First-principles data

| crystal | symmetry | case | functional | remark | result |
|---|---|---|---|---|---|
| bare GaP(110) | - | etch step *PH2 + *PH → *P + PH3(g) (PH3 forming from PH2 and a neighbouring PH; once the site has reacted with 3 HCl), 1.25 nm² cell | transition-state theory on r2SCAN+rVV10 | not checked against measurements; the initial surface may have a lower form; the products lie above the transition state | log10 rate constant for passage through the transition state (s⁻¹, T = 25 °C) -15.7; log10 rate constant for passage through the transition state (s⁻¹, T = 250 °C) -2.9; log10 rate constant for passage through the transition state (s⁻¹, T = 600 °C) 4.0 |
| h-BN | P63/mmc | B on N's site next to Mg on B's site, at the measured lattice, charge +2, spin 1/2, about Cs symmetry, nucleus: B with 3 N at 1.44 to 1.47 Å, 2.66 Å from the atom with the most spin, mean of 2 alike | DD-PBE0 on HSE06 geometries | - | isotropic ¹¹B hyperfine coupling constant 5.49 MHz; dipolar hyperfine coupling T of ¹¹B (A∥ = a_iso + 2T) 0.93 MHz; CQ(¹¹B) 3.76 MHz; N↑ − N↓ in the atom's Voronoi cell 0.004 electrons |
| gaseous AsOCl2 | - | name: dichlorooxoarsenic | G0W0@ωB97X-D3(BJ)//ωB97X-D3(BJ) | not checked against measurements | negative of the energy of occupied level 19 relative to vacuum, counted from the highest, degenerate levels grouped 25.8 eV; negative of the energy of occupied level 20 relative to vacuum, counted from the highest, degenerate levels grouped 26.6 eV; negative of the energy of occupied level 21 relative to vacuum, counted from the highest, degenerate levels grouped 29.8 eV; negative of the energy of occupied level 22 relative to vacuum, counted from the highest, degenerate levels grouped 30.8 eV |
| the reaction MoH2(EtCp)2* → MoH(EtCp)2* + H* on Mo(110) precovered with 9.1 H per nm² | - | 1.75 nm² cell | harmonic transition-state theory on rev-vdW-DF2 | this method missed its lab check on clean surfaces' barriers; an adsorbate's ring lies on the surface, and has nearly left its metal; may be too fast, as any rise to the separated fragments isn't counted | log10 k_fwd (s⁻¹) at 200 °C 10.7; log10 k_fwd (s⁻¹) at 300 °C 11.1; log10 k_fwd (s⁻¹) at 400 °C 11.4 |
| glassy InGaZnO₄ | - | Ga atom (with a share of the trapped electrons; neighbours O at 1.89 and 1.95 Å; H at 1.62 Å; nearest metal In at 2.61 Å; 1.59 Å from the defect) at an O vacancy with one H 2.6 Å away (charge -1; as H on metal; the missing O was bonded to 1 In, 1 Ga and 1 Zn; the metals nearest to the vacant site are In at 1.5 Å, Ga at 1.6 Å, Ga at 2.6 Å, Ga at 3.5 Å and Ga at 3.6 Å) | r2SCAN meta-GGA | not checked against measurements; a learned potential made the glass; the structure isn't a minimum in HSE06; metals trap two of the electrons, and in HSE06 such forms are almost never as stable as charge +1; without the cell's charged background, about 0.2 eV higher per unit of positive charge; with the core hole its sign may differ | initial-state Ga 1s binding energy relative to the average for gallium in the defect-free film 0.05 eV; initial-state chemical shift of the Ga 1s XPS binding energy from the same atom's defect-free value 0.22 eV |
| amorphous In-Ga-O with In:Ga = 2:1 | - | O atom (bonded to 3 In and 1 Ga; 2.85 Å from the defect) at an O vacancy holding one H (charge +1; as H on metal; the missing O was bonded to 1 In and 2 Ga; nearest metals Ga at 1.8 Å, Ga at 2.0 Å, In at 2.6 Å, In at 3.3 Å and In at 3.3 Å) | r2SCAN meta-GGA | such values missed their lab check; a learned potential made the glass | ¹⁷O C_Q 2.19 MHz; asymmetry parameter η of the electric field gradient tensor 0.51 |
| amorphous In-Ga-Zn oxide (In:Ga:Zn = 2:3:1) | - | O atom (bonded to 2 In and 1 Ga; 3.58 Å from the defect) at interstitial H (charge +1; as a hydroxyl; nearest metals Zn at 2.3 Å, Zn at 2.4 Å, Ga at 2.4 Å, Ga at 2.5 Å and In at 3.0 Å) | r2SCAN meta-GGA | such values missed their lab check; a learned potential made the glass | ¹⁷O C_Q 5.43 MHz; asymmetry parameter η of the electric field gradient tensor 0.71 |
| bare Ag(111) | - | ordered monolayer of the carboxylic acid C12H24O2 (R-COOH → RCOO* + ½ H2, R = undecyl), 3.97 molecules per nm², 2 per cell | rev-vdW-DF2 | this kind of calculation missed its lab check | molecular layer thickness, taken as the vertical distance from the uncoated surface's top atom to the layer's top atom, H not counted 12.3 Å |